DFT results

Ga$_{2}$Al$_{2}$As$_{3}$Bi in #42 was studied in PET-MAD-S 1.6 (machine-learned potential), where its shear modulus (Hill average) equals 36.00 GPa, its Young's modulus (Hill average) equals 90.00 GPa, its Poisson's ratio (Hill average) equals 0.250, its longitudinal speed of sound in a polycrystal equals 4.548 km/s, its transverse speed of sound in a polycrystal equals 2.625 km/s and its elastic Debye temperature equals 297.1 K.
GaAl2Sb3 in C222 was studied in PET-OMAD-S (machine-learned potential), where its shear modulus (Hill average) equals 28.50 GPa, its Young's modulus (Hill average) equals 71.26 GPa, its Poisson's ratio (Hill average) equals 0.250, its Vickers hardness (empirical estimate) equals 4.304 GPa, its longitudinal speed of sound in a polycrystal equals 4.276 km/s and its transverse speed of sound in a polycrystal equals 2.469 km/s.
Al$_{5}$AgCu$_{4}$ in #123 was studied in PET-OMat-S (machine-learned potential), where its shear modulus (Hill average) equals 24.54 GPa, its Young's modulus (Hill average) equals 68.35 GPa, its elastic constant C11 equals 143.9 GPa, its elastic constant C12 equals 92.08 GPa, its elastic constant C13 equals 96.73 GPa and its elastic constant C33 equals 109.1 GPa.
Within PET-OMAD-S+D3(BJ) (machine-learned potential), AgMgCsTe$_{2}$ in #119 is found to have a shear modulus (Hill average) of 16.14 GPa, a Young's modulus (Hill average) of 40.84 GPa, an elastic constant C11 of 56.00 GPa, an elastic constant C12 of 16.53 GPa, an elastic constant C13 of 19.78 GPa and an elastic constant C33 of 39.30 GPa.
Within PET-MAD-S 1.6 (machine-learned potential), FrScTe2 in P63/mmc is found to have a shear modulus (Hill average) of 17.43 GPa, a Young's modulus (Hill average) of 43.81 GPa, an elastic constant C11 of 52.42 GPa, an elastic constant C12 of 16.11 GPa, an elastic constant C13 of 18.61 GPa and an elastic constant C33 of 60.02 GPa.
Ga$_{5}$PAs$_{2}$Sb$_{2}$ in #44 was studied in PET-OMat-S (machine-learned potential), where its shear modulus (Hill average) equals 34.23 GPa, its Young's modulus (Hill average) equals 85.00 GPa, its Poisson's ratio (Hill average) equals 0.242, its Vickers hardness (empirical estimate) equals 5.168 GPa, its longitudinal speed of sound in a polycrystal equals 4.475 km/s and its transverse speed of sound in a polycrystal equals 2.612 km/s.
Within MACE-MPA-0 (machine-learned potential), AuK$_{4}$ICl$_{2}$ in #10 is found to have a shear modulus (Hill average) of 6.81 GPa, a Young's modulus (Hill average) of 17.79 GPa, a highest zone-centre vibration of the computed cell of 136.3 cm⁻¹, a Poisson's ratio (Hill average) of 0.307, a longitudinal speed of sound in a polycrystal of 2.825 km/s and a transverse speed of sound in a polycrystal of 1.491 km/s.
Within PBEsol, In$_{4}$As$_{2}$PSb in #82 is found to have a shear modulus (Hill average) of 25.63 GPa, a Young's modulus (Hill average) of 66.41 GPa, an elastic constant C11 of 76.80 GPa, an elastic constant C12 of 42.82 GPa, an elastic constant C13 of 42.89 GPa and an elastic constant C33 of 76.45 GPa.
Within MACE-MPA-0 (machine-learned potential), potassium ozonide in #4 (remark: doubtful: it relaxed to a cell whose proportions differ from the given one's by over 8%) is found to have a shear modulus (Hill average) of 5.66 GPa, a Young's modulus (Hill average) of 15.20 GPa, a Poisson's ratio (Hill average) of 0.342, a longitudinal speed of sound in a polycrystal of 3.467 km/s, a transverse speed of sound in a polycrystal of 1.698 km/s and an elastic Debye temperature of 215.0 K.
Within PBEsol, LiAuZr in #107 is found to have a shear modulus (Hill average) of 19.55 GPa, a Young's modulus (Hill average) of 54.94 GPa, an elastic constant C11 of 96.33 GPa, an elastic constant C12 of 94.52 GPa, an elastic constant C13 of 87.21 GPa and an elastic constant C33 of 157.2 GPa.
Nb3N2 in R-3c was studied in MACE-MPA-0 (machine-learned potential), where its shear modulus (Hill average) equals 131.5 GPa, its Young's modulus (Hill average) equals 341.0 GPa, its elastic constant C11 equals 454.9 GPa, its elastic constant C12 equals 159.0 GPa, its elastic constant C13 equals 221.3 GPa and its elastic constant C33 equals 402.3 GPa.
AlInZnSe$_{4}$ in #82 was studied in PET-OMAD-S (machine-learned potential), where its shear modulus (Hill average) equals 21.04 GPa, its Young's modulus (Hill average) equals 52.94 GPa, its elastic constant C11 equals 54.37 GPa, its elastic constant C12 equals 23.49 GPa, its elastic constant C13 equals 29.86 GPa and its elastic constant C33 equals 53.74 GPa.
MnCaSi$_{2}$O$_{6}$ in #148 was studied in PBEsol, where its shear modulus (Hill average) equals 32.98 GPa, its Young's modulus (Hill average) equals 88.07 GPa, its elastic constant C11 equals 181.8 GPa, its elastic constant C12 equals 77.04 GPa, its elastic constant C13 equals 58.31 GPa and its elastic constant C33 equals 98.48 GPa.
Pd$_{4}$Mn$_{4}$Ge in #139 was studied in PET-OMat-S (machine-learned potential) (remark: not the ground state), where its shear modulus (Hill average) equals 27.72 GPa, its Young's modulus (Hill average) equals 76.49 GPa, its elastic constant C11 equals 147.6 GPa, its elastic constant C12 equals 72.20 GPa, its elastic constant C13 equals 96.87 GPa and its elastic constant C33 equals 128.9 GPa.
TiBaLi$_{2}$O$_{4}$ in #121 was studied in rigid-ion Morse (force field), where its shear modulus (Hill average) equals 29.52 GPa, its Young's modulus (Hill average) equals 78.01 GPa, its elastic constant C11 equals 125.9 GPa, its elastic constant C12 equals 71.52 GPa, its elastic constant C13 equals 40.66 GPa and its elastic constant C33 equals 106.9 GPa.
Within PBEsol, Zn$_{2}$Cd$_{3}$PbSe$_{6}$ in #8 is found to have a shear modulus (Hill average) of 14.87 GPa, a Young's modulus (Hill average) of 40.11 GPa, a Poisson's ratio (Hill average) of 0.349, a longitudinal speed of sound in a polycrystal of 3.256 km/s, a transverse speed of sound in a polycrystal of 1.569 km/s and an elastic Debye temperature of 176.5 K.
AlAuZr in #216 was studied in PET-MAD-S 1.6 (machine-learned potential), where its shear modulus (Hill average) equals 37.68 GPa, its Young's modulus (Hill average) equals 102.8 GPa, its elastic constant C11 equals 167.6 GPa, its elastic constant C12 equals 105.4 GPa, its elastic constant C44 equals 42.85 GPa and its Poisson's ratio (Hill average) equals 0.364.
Within PBEsol, YSc2InN4 in Pmmm is found to have a shear modulus (Hill average) of 117.9 GPa, a Young's modulus (Hill average) of 293.4 GPa, a Poisson's ratio (Hill average) of 0.244, a longitudinal speed of sound in a polycrystal of 7.697 km/s and a transverse speed of sound in a polycrystal of 4.476 km/s.
Ti3Ir2NiZnAl2 in Amm2 was studied in MACE-MPA-0 (machine-learned potential), where its shear modulus (Hill average) equals 60.84 GPa, its Young's modulus (Hill average) equals 159.2 GPa, its Poisson's ratio (Hill average) equals 0.308, its longitudinal speed of sound in a polycrystal equals 4.987 km/s, its transverse speed of sound in a polycrystal equals 2.627 km/s and its elastic Debye temperature equals 356.4 K.
PbSWO$_{6}$ in #143 was studied in SevenNet-0 (machine-learned potential), where its shear modulus (Hill average) equals 11.63 GPa, its Young's modulus (Hill average) equals 31.72 GPa, its elastic constant C11 equals 74.28 GPa, its elastic constant C12 equals 53.67 GPa, its elastic constant C13 equals 24.34 GPa and its elastic constant C33 equals 37.33 GPa.
Within r²SCAN, ordered InP$_{0.25}$As$_{0.75}$ in #115 is found to have a shear modulus (Hill average) of 30.33 GPa, a Young's modulus (Hill average) of 77.96 GPa, an elastic constant C11 of 107.7 GPa, an elastic constant C12 of 26.55 GPa and an elastic constant C13 of 47.25 GPa.
Within r²SCAN, BaCaS2 in R-3m is found to have a shear modulus (Hill average) of 31.36 GPa, a Young's modulus (Hill average) of 78.18 GPa, an elastic constant C11 of 87.62 GPa, an elastic constant C12 of 28.99 GPa and an elastic constant C13 of 35.00 GPa.
Within PET-MAD-S 1.6 (machine-learned potential), Zn$_{2}$CdBeS$_{4}$ in #8 is found to have a shear modulus (Hill average) of 32.16 GPa, a Young's modulus (Hill average) of 84.28 GPa, a Poisson's ratio (Hill average) of 0.310, a longitudinal speed of sound in a polycrystal of 5.372 km/s, a transverse speed of sound in a polycrystal of 2.818 km/s and an elastic Debye temperature of 348.6 K.
Within r²SCAN, beryllium selenide in #136 is found to have a shear modulus (Hill average) of 38.44 GPa, a Young's modulus (Hill average) of 98.27 GPa, an elastic constant C11 of 108.5 GPa, an elastic constant C12 of 58.42 GPa and an elastic constant C13 of 43.28 GPa.